| crystal | symmetry | system | theory | remark | result |
|---|---|---|---|---|---|
| a-GaZnO (Ga:Zn = 1:2) | - | Zn atom (bonded to 3 O; to 4 O without the defect; 1.89 Å from the defect) at an O vacancy holding one H (charge -1; as H on metal; the missing O was bonded to 1 Ga and 3 Zn; nearest metals Zn at 1.8 Å, Zn at 1.9 Å, Zn at 1.9 Å, Ga at 2.3 Å and Zn at 3.2 Å) | HSE06 on r²SCAN geometries | such values missed their lab check; a learned potential made the glass; metals trap two of the electrons, and in HSE06 such forms are almost never as stable as charge +1 | quadrupole coupling C_Q of ⁶⁷Zn 15.6 MHz |
| c-boron nitride | - | (Va_N + Mg_B) complex, charge -1, spin 1/2, about Cs symmetry, nucleus: N with 4 B at 1.54 to 1.58 Å, 1.54 Å from the atom with the most spin, mean of 2 alike | HSE06 | - | net p spin on the atom (in its PAW sphere) 0.010 electrons |
| titanium adatom on platinum (100) | - | - | r²SCAN+rVV10 | this method missed its lab check on metal adatoms; the adatom is metastable, as it's lower once it enters or rearranges the surface | adsorption energy from the free atom (negative if bound) -7.767 eV |
| Au on Mo's site in amorphous Mo2C | - | mean over sites | RPBE on r²SCAN geometries | not checked against measurements; a learned potential made the glass | substitution energy (against bulk Au and bulk Mo) 1.31 eV |
| WSi2 | I4/mmm | Re migration by the vacancy mechanism, on W's site, paired with a vacancy of W | RPBE on r²SCAN geometries | not checked against measurements; a structure wasn't relaxed in its final electronic state; an upper bound; activation energies built on it missed their lab check | migration barrier (within the (001) plane) 6.55 eV; upper bound on the migration barrier (in all three dimensions) 9.10 eV; top of the highest hop in which the guest moves (above the lowest guest-vacancy pair) 6.16 eV |
| reaction ZrF4(g) + 7/2 [AlI3]2(g) + 21/2 H2(g) → ZrAl3(s) + 4 AlF(g) + 21 HI(g) | - | - | optB88-vdW//rev-vdW-DF2 | this method missed its lab check, putting depositions too far uphill | electronic reaction energy 28.41 eV; reaction free energy with each gas at 1 bar (200 °C) 20.31 eV; reaction free energy with each gas at 1 bar (300 °C) 18.80 eV; reaction free energy with each gas at 1 bar (400 °C) 17.33 eV |
| TiAl3 (titanium trialuminide) | I4/mmm, #139 | D022 structure, [100] tensile loading, all other stress components relaxed to zero | r²SCAN | - | transverse strain (perpendicular to the load and to [010], at 1% tensile strain) -0.1 %; transverse strain (perpendicular to the load and to [010], at 2.5% tensile strain) -0.2 %; transverse strain (perpendicular to the load and to [010], at 5% tensile strain) -0.4 %; transverse strain (perpendicular to the load and to [010], at 7.5% tensile strain) -0.3 %; transverse strain (perpendicular to the load and to [010], at 10% tensile strain) -0.2 %; transverse strain (perpendicular to the load and to [010], at 12.5% tensile strain) 0.5 % |
| a-InGaO (In:Ga = 2:1) | - | O atom (bonded to 3 In; 3.00 Å from the defect) at interstitial H (charge +1; as a hydroxyl; nearest metals In at 2.6 Å, Ga at 2.6 Å, In at 2.7 Å, In at 2.8 Å and In at 3.5 Å) | r²SCAN | such values missed their lab check; a learned potential made the glass | quadrupole coupling C_Q of ¹⁷O 2.66 MHz; field-gradient asymmetry η 0.10 |
| α-aluminum oxide | R-3c, #167 | (Ge_Al + C_Al) complex, charge -1, spin 1/2, about C3 symmetry, nucleus: Al with 6 O at 1.89 to 1.94 Å, 2.95 Å from the atom with the most spin | HSE06 | this charge is never the stable one; the isotropic part lacks core polarization | principal ²⁷Al hyperfine value (smallest in size) -9.10 MHz; principal ²⁷Al hyperfine value (middle in size) -12.6 MHz; principal ²⁷Al hyperfine value (largest in size) -12.6 MHz |
| the gas-phase oxidative addition Co(CH2CHCH2)(CO)2 + SiH2Cl2 → Co(CH2CHCH2)(SiH2Cl)Cl(CO)2 | - | - | ωB97M-V//ωB97X-D3(BJ) | this method missed its lab check on transition metals' reaction enthalpies; a species has a lower, rearranged form; the path may end in a higher isomer of the product | reaction enthalpy at 298 K 5.0 kJ/mol; Gibbs energy of reaction at 100 °C and 1 bar 73.6 kJ/mol; Gibbs energy of reaction at 200 °C and 1 bar 92.2 kJ/mol; Gibbs energy of reaction at 300 °C and 1 bar 110.7 kJ/mol; Gibbs energy of reaction at 400 °C and 1 bar 129.1 kJ/mol |
| BAs (F-43m) at 6.25% Ge occupancy of the As site (2.3×10²¹ Ge atoms per cm³) | - | periodic charge-neutral doping, pristine r2SCAN lattice constants, SOC not included | LAK on r²SCAN geometries | not checked against measurements; the Fermi level is uncertain | Fermi level below the valence band edge 0.544 eV; Fermi level below the conduction band edge 2.165 eV |
| amorphous InGaZnO4 generated with a cooling rate of 3 K/ps | - | O atom (of those within 4 Å) whose 1s level changes most at an O vacancy (charge +2) | r²SCAN with a full core hole | such values missed their lab check; a learned potential made the glass; some sites aren't minima in HSE06; some sites include a lasting rearrangement of the glass | centroid of the O K-edge absorption (over 528 to 548 eV, with 1 eV broadening, calibrated to ZnO's measured peak, mean over the 4 sites where it's bonded to 1 In, 1 Ga and 1 Zn) 538.57 eV; centroid of the O K-edge absorption (over 528 to 548 eV, with 1 eV broadening, calibrated to ZnO's measured peak, mean over the 4 sites where it's bonded to 1 In, 1 Ga and 2 Zn) 538.73 eV; shift of the onset of the O K-edge absorption (relative to the same atom without the defect, mean over 38 sites) -0.13 eV; shift of the onset of the O K-edge absorption (relative to the same atom without the defect, lowest of 38 sites) -1.34 eV; shift of the onset of the O K-edge absorption (relative to the same atom without the defect, highest of 38 sites) 1.14 eV; scatter (1σ) of the shift of the onset of the O K-edge absorption (over 38 sites) 0.56 eV |